formula, space group, case, method, substitution energy [eV]
MgLaZn, P31m, "Li substituting for Zn (next to 6 La and 3 Mg), 1 in 9", SevenNet-0 (machine-learned potential), 1.06